We ran HSE06 on r2SCAN geometries on a Ga atom (bonded to 4 O at 1.83 to 1.88 Å) in low-density amorphous InGaZnO$_4$ (5.53 g/cm³) (defect-free, quenched sample 4) (remark: such values missed their lab check; a learned potential made the glass) and found that its ⁷¹Ga quadrupole coupling C_Q (eQV_zz/h) is 10.3 MHz.